At the r2SCAN+SOC level, a neutral Pd vacancy in PdAl3 (space group Pnma) (32-atom cell, Pd-rich) (remark: doubtful: it includes the strain energy of another functional's geometry) shows a defect formation enthalpy ΔH$_{f}$ of 2.75 eV. According to LAK, the point defect I$_\text{Te}^{0}$ in tetragonal K$_{2}$TeBr$_{4}$I$_{2}$ (space group I4/m) (36 atoms per supercell, pure elements as reference) (remark: doubtful: it includes the strain energy of another functional's geometry) has a defect formation enthalpy ΔH$_{f}$ of 2.43 eV.